Simulation summary

With r2SCAN+rVV10, we obtain for RbTlTeSe4 (Cm) an avg. Bader charge (Rb) of 0.80 e, an avg. Bader charge (Tl) of 0.56 e, an avg. Bader charge (Te) of 0.36 e and an avg. Bader charge (Se) of -0.43 e. With r²SCAN, we obtain for ZrMoGe (Pnma) an avg. Bader charge (Zr) of 1.42 e, an avg. Bader charge (Mo) of -0.12 e and an avg. Bader charge (Ge) of -1.31 e. Calculations on NaSrP (P-62m) with r2SCAN+rVV10 yield an avg. Bader charge (Na) of 0.77 e, an avg. Bader charge (Sr) of 1.38 e and an avg. Bader charge (P) of -2.15 e. With r²SCAN, we obtain for Ag7O8(NO3) (Fmm2) an avg. Bader charge (Ag) of 1.10 e, an avg. Bader charge (N) of 0.87 e and an avg. Bader charge (O) of -0.78 e.